free-standing ZrO2 slab (parent phase: polar orthorhombic Pca21, orientation: (001), cation layers: 2), c is the polar axis, no adsorbates, in-plane lattice allowed to relax, areas and surface polarity labels refer to the as-cut slab; r²SCAN+rVV10 (remark: this method missed its lab check; the film left that phase as it relaxed, and what it became depends on the search); percentage change from bulk in the separation of cation layers 1 and 2 (labelled from the positively polarised face) -5.0 %
Co occupying a Sc site at the coincidence-site-lattice Σ3 (112)[1-10] symmetric tilt boundary in L1_2 Al3Sc, replacing scandium 0.4 Å from the grain-boundary plane, one solute atom for every 1.64 nm²; r2SCAN meta-GGA (remark: not checked against measurements; the solute relaxes over 1 Å off that site); segregation energy relative to a substitutional site in bulk Al3Sc (negative = favorable segregation) -0.76 eV
monoclinic HfO2 [P21/c], vacancy of Hf, net spin 1 μB at charge -1 and 0 μB at charge -2, in a metastable form at charge -1; r2SCAN meta-GGA (remark: one charge is never the lowest (negative U); such values missed their lab check); effective phonon energy at charge -1, -1/-2 configuration coordinate 22 meV; lattice relaxation energy in charge state -2, starting from the relaxed structure of charge state -1 1.45 eV; dimensionless Huang–Rhys coupling constant S for the defect relaxing in charge state -2 from its charge -1 geometry 48; effective phonon energy at charge -2, -1/-2 configuration coordinate 26 meV; free-to-bound emission linewidth at 0 K (electron capture in charge state -1) 0.51 eV
clean W(110), C atom (in CH3; bonded to 3 H, and to 3 W of the surface; one of 2 alike) of reacted InMe3 (split into CH3In (on W) and 2 × CH3 (on W)), areal coverage of 0.88 per square nanometer; RPBE ΔSCF on r²SCAN+rVV10 geometries (remark: its lab check passed, but had no case like this; other products may be lower); C 1s binding energy (referenced to the Fermi level, calibrated to one measured line) 284.50 eV
diamond cubic silicon [No. 227], carbon interstitial defect complexed with tin on a lattice site (C_{i}–Sn_{Si}), minimum-energy configuration at every charge state; DD-r²SCAN; lowest principal value of the force dipole tensor at defect charge q = -1, Fermi level at the top of the valence band (positive when it dilates the crystal) 1.5 eV; P2 (principal elastic dipole components ordered P1 ≤ P2 ≤ P3, positive = expansive), q = -1, EF = E_VBM 9.6 eV; highest principal component of the elastic dipole tensor, P_max (charge state -1, Fermi level at the valence band maximum, positive for expansion of the host) 22.6 eV
amorphous In-Zn oxide (In:Zn = 1:3), O atom (bonded to 4 Zn; 2.83 Å from the defect) at an O vacancy holding one H (charge -1; as H on metal; the missing O was bonded to 1 In and 3 Zn; nearest metals Zn at 1.5 Å, Zn at 1.8 Å, In at 2.0 Å, Zn at 2.5 Å and Zn at 3.1 Å); HSE06 on r²SCAN geometries (remark: such values missed their lab check; a learned potential made the glass; it may ionize in a larger cell; metals trap two of the electrons, and in HSE06 such forms are almost never as stable as charge +1); oxygen-17 quadrupolar coupling C_Q -1.35 MHz
the reaction CN* → C* + N* on Si-terminated PtSi(011) (axes b < a < c); RPBE//rev-vdW-DF2 (remark: the surface itself rearranges; a much lower path may exist); Ea from the adsorbed reactant 4.02 eV
iridium (Ir) [No. 225], under equibiaxial tensile strain in the (111) plane, relaxed along the normal; DFT (PBEsol) (remark: not checked against measurements; in r2SCAN an instability sets in before the peak); first-peak true stress of the perfect crystal in biaxial tension 46.6 GPa; biaxial engineering strain at peak stress 13 %
amorphous InGaZnO4 of low density (4.75 g/cm³), Ga atom (bonded to 4 O; 3.96 Å from the defect) at an O vacancy holding two H (charge +2; as one H on metal and a hydroxyl; the missing O was bonded to 2 In and 1 Zn; nearest metals In at 2.0 Å, Zn at 2.5 Å, Zn at 2.8 Å, Zn at 3.7 Å and Ga at 4.0 Å); LAK on r²SCAN geometries (remark: such values missed their lab check; a learned potential made the glass; includes a lasting rearrangement of the glass; the sign means little, as η is near 1); ⁷¹Ga quadrupolar coupling constant C_Q 21.8 MHz
H-covered Si0.75Ge0.25(001)-2×1, strained to the lattice of Si (−1.0%), reaction GeH4(g) + H* → GeH3* + H2(g) (exchange with a surface group; the molecule's Ge atom gives one of its own H atoms to the leaving group, and takes the surface's) at a surface Si atom, 2.36 nm² cell; r²SCAN+rVV10 (remark: one random arrangement of the alloy); ZPE contribution to the adsorption energy of the precursor state before reaction 0.03 eV
the reaction CH2CH* → C2H2* + H* on Al/Co-terminated CoAl(110); rev-vdW-DF2 (remark: not checked against measurements); reaction energy E_rxn, non-interacting separate adsorbates -0.78 eV
3-atom Pt cluster on the bare GaN(10-10) surface, no reaction with the surface; DFT (PBEsol) (remark: the same calculation in r2SCAN+rVV10 missed its lab check); energy of the heaped or upright form less the flat-lying form 0.69 eV